DFT results

Compound; Case; Method; Remark; Minimum internuclear distance at a collision energy of 1 eV [angstrom]; Minimum internuclear distance at a collision energy of 3 eV [angstrom]; Minimum internuclear distance at a collision energy of 10 eV [angstrom]; Minimum internuclear distance at a collision energy of 30 eV [angstrom]; Minimum internuclear distance at a collision energy of 100 eV [angstrom]; Minimum internuclear distance at a collision energy of 300 eV [angstrom]
free pair of neutral magnesium and nickel atoms; lowest electronic state found, head-on collision, by centre-of-mass energy; scalar-relativistic LDA; not checked against measurements; 1.639; 1.517; 1.310; 1.094; 0.863; 0.644
free pair of neutral beryllium and magnesium atoms; lowest electronic state found, head-on collision, by centre-of-mass energy; scalar-relativistic ωB97M-V; not checked against measurements; 2.176; 1.816; 1.301; 0.888; 0.604; 0.4049